Within r2SCAN+D3(BJ), an atomically thin sheet of niobium tin sulfide (Nb<sub>2</sub>Sn<sub>3</sub>S<sub>10</sub>) [No. 12] (2 layers) is found to have an E<sub>vac</sub> − E<sub>VBM</sub> of 5.87 eV.
The (10-10) surface plane of Ba<sub>3</sub>Se<sub>2</sub>Po [No. 164] (12.3 Å film) was studied in r2SCAN+D3(BJ)-ATM, where its E<sub>vac</sub> − E<sub>VBM</sub> equals 3.89 eV.
The (1 0 0) surface plane of melilite-type Ba<sub>2</sub>CuGe<sub>2</sub>O<sub>7</sub> (8.5 Å film) was studied in PBEsol, where its E<sub>vac</sub> − E<sub>VBM</sub> equals 4.05 eV.
Within r2SCAN, the (1 0 0) surface plane of cesium palladium hydride (Cs<sub>2</sub>PdH<sub>4</sub>) [No. 136] (6.1 Å film) is found to have an E<sub>vac</sub> − E<sub>VBM</sub> of 4.14 eV.
The (1 1 0) surface plane of half-Heusler ScNiBi (8.7 Å film) was studied in LDA, where its E<sub>vac</sub> − E<sub>VBM</sub> equals 4.04 eV.
Within r2SCAN+rVV10, the (1 0 0) surface plane of GaAl<sub>4</sub>As<sub>4</sub>Sb [No. 119] (6.1 Å film) is found to have an E<sub>vac</sub> − E<sub>VBM</sub> of 5.13 eV.
Within r2SCAN, the (11-20) surface of YIr2O6 [P-31m] (10.4 Å film) (remark: not the ground state; doubtful: the cells may differ in a second way, such as a distortion that only some of them made, so their differences needn't come from the stated change) is found to have an E<sub>vac</sub> − E<sub>VBM</sub> of 5.53 eV.
The (10-10) surface plane of tin germanide (SnGe) [No. 186] (11.2 Å film, hydrogen-capped) was studied in r2SCAN, where its E<sub>vac</sub> − E<sub>VBM</sub> equals 4.51 eV.